Computed values

Au4NI in I-4m2, No. 119 by PET-MAD-S 1.6 (machine-learned potential) -> frequency of the lowest Γ-point optical mode (negative values denote imaginary frequencies) 45.27 cm⁻¹